Calculated properties

PbClI (100) in P4/nmm, no. 129, 7.1 Å thin film / DFT-HSE06 / valence band maximum below the vacuum level 7.24 eV
orthorhombic VBaS3 (110), 5.7 Å thin film / DFT-HSE06 (remark: doubtful) / valence band maximum below the vacuum level 4.35 eV
Ag2Ga2SSe3 in C2, (100) surface, 16.3 Å film / rev-vdW-DF2 / valence band maximum below the vacuum level 6.03 eV
MgZn4S3Te2 in R3m, (11-20) surface, 6.0 Å film / DFT-HSE06 / valence band maximum below the vacuum level 6.22 eV
ordered Cd0.2Hg0.2Zn0.6Te (010) in Cm, no. 8, 8.8 Å thin film / DFT-r2SCAN / valence band maximum below the vacuum level 5.41 eV
ordered In0.8Al0.2As (100) in I-4, no. 82, 19.0 Å thin film / r²SCAN+rVV10 / valence band maximum below the vacuum level 4.91 eV
Li2KSb (010) in Pmmn, no. 59, 14.0 Å thin film / HISS+SOC / valence band maximum below the vacuum level 3.38 eV
CdCaCs2I6 (10-10) in P-3m1, no. 164, 14.3 Å thin film / DFT-PBEsol / valence band maximum below the vacuum level 5.47 eV
CaAgF3 in R3c, (11-20) surface, 11.9 Å film / DFT-r2SCAN / valence band maximum below the vacuum level 6.01 eV
Li4NaNBr2 (11-20) in R-3m, no. 166, 3.8 Å thin film / HSE12s / valence band maximum below the vacuum level 3.94 eV
TiS2I2 in C2/m, no. 12, isolated sheet, 3 layers thick / rVV10 / valence band maximum below the vacuum level 5.88 eV
RhKTe2 (10-10) in P-3m1, no. 164, 10.6 Å thin film / DFT-r2SCAN / valence band maximum below the vacuum level 4.15 eV
GeBi2Se4 in R-3m, no. 166, isolated sheet, 2 layers thick / DFT-HSE06 / valence band maximum below the vacuum level 5.82 eV
WSSe in Pnma, no. 62, isolated sheet, 1-layer-thick film / rev-vdW-DF2 / valence band maximum below the vacuum level 5.50 eV
ordered Mg0.5Hg0.25Zn0.25S (100) in I-42m, no. 121, 5.7 Å thin film / WC / valence band maximum below the vacuum level 5.63 eV
arsenopyrite-type FeAsTe (010), 6.0 Å thin film / DFT-PBEsol / valence band maximum below the vacuum level 4.93 eV
CdLiCsTe2 (100) in I-4m2, no. 119, 11.5 Å thin film / DFT-HSE06 / valence band maximum below the vacuum level 4.91 eV
ordered Cd0.5Zn0.5O (100) in Pna21, no. 33, 5.9 Å thin film / DFT-PBEsol / valence band maximum below the vacuum level 5.71 eV
KNa2P in Fm-3m, (110) surface, 12.7 Å film / LAK / valence band maximum below the vacuum level 3.20 eV
Sb2S2Te in R-3m, sheet, 1 layer / r²SCAN+D4 / valence band maximum below the vacuum level 6.04 eV
CdTlSb (010) in Pnma, no. 62, 7.4 Å thin film / DFT-HSE06 / valence band maximum below the vacuum level 4.35 eV
SrTlO2Br in P21/m, (010) surface, 8.7 Å film / DFT-PBEsol / valence band maximum below the vacuum level 5.54 eV
Al2InNAs2 (11-20) in P3m1, no. 156, 3.9 Å thin film / DFT-PBEsol / valence band maximum below the vacuum level 5.31 eV
Li4OBr2 in I4/mmm, (100) surface, 5.8 Å film / DFT-HSE06 / valence band maximum below the vacuum level 6.52 eV